Computed values

Within rMS-RPBEl, Ru2Si3 (P63/mmc) is found to have a DOS near EF (about ±0.2 eV) of 0.513 states/eV per atom. Within PBEsol+SOC, PtCu (Pm-3m) is found to have a DOS near EF (about ±0.2 eV) of 1.159 states/eV per atom.